First-principles data

| compound | system | functional | remark | result |
|---|---|---|---|---|
| H/Si(001)-(2×1) | band of the symmetric B-H stretch of BH2 bonded to Ge and Si (one mode per cell) at the reacting site after the step BH3(g) + H* → BH2* + H2(g) (at a surface Ge atom next to Si), 2.4 nm² surface cell | DFT (PBEsol) | the product may have lower forms | mean bond length ⟨r⟩ of the stretching bonds 1.210 angstrom |
| amorphous SiO2 with 4.1 OH per nm² | band of the O-H stretch of hydrogen-bonded OH bonded to Si (one mode per cell) at the reacting site before the step O-H* + Si(nPr)(OMe)3 → O-Si(nPr)(OMe)2* + MeOH, 1.5 nm² cell | r2SCAN+rVV10 | one small patch, and a learned potential made the glass | mean bond length ⟨r⟩ of the stretching bonds 0.972 angstrom; Cartesian force constant of the bonded pair projected onto the bond axis 44.5 eV/Å²; hydrogen-to-oxygen distance in the hydrogen bond 1.90 angstrom |
| β-Si3N4(0001) surface terminated with 6.0 NH2 and 6.0 NH per nm² | band of the antisymmetric C-H stretch of CH3 bonded to N (the higher in wavenumber of 2 such; 3 modes per cell) at the reacting site after the step N-H* + Hf(NMe2)4 → N-Hf(NMe2)3* + HNMe2, 1.5 nm² surface cell | rev-vdW-DF2 | the product may have lower forms | mean bond length ⟨r⟩ of the stretching bonds 1.103 angstrom |